crystal  symmetry  system  theory  remark  result
diamond cubic Si  Fd-3m  Sn on Si's site next to interstitial N, net spin 1 μB at charge 0 and 0 μB at charge -1, in a metastable form at charge 0  DFT-HSE06  such energies were too low in their lab check  vertical photoionisation energy for electron release from charge state -1 0.35 eV; vertical emission energy for recombination of a valence band hole with the defect in charge state -1 0.79 eV
monoclinic ZrO2  P21/c  interstitial N, net spin 0 μB at charge +5 and 1 μB at charge +4, in a metastable form at charge +5  DFT-HSE06  a lower electronic state was found; one charge is never the lowest (negative U); an unsure charge correction; the host also self-traps holes; such energies were too low in their lab check  vertical optical ionization energy, hole to the valence band, initial charge state +5 2.01 eV